First-principles data

According to DD-r²SCANH with spin-orbit coupling, Ta3Bi7O18 (No. 1) has a calculated band gap of 3.89 eV.

According to DFT (r2SCAN), the (110) surface of RuIr7 (Fm-3m) has a work function of 5.06 eV.